{"compound": "Ta3Nb2Rh", "space_group": "P4/mmm", "system": "-0.75% (001) biaxial strain", "method": "MACE-MPA-0 (machine-learned potential)", "E_strained − E_unstrained [meV/atom]": 2.267, "average in-plane stress (tensile positive) [GPa]": -2.762}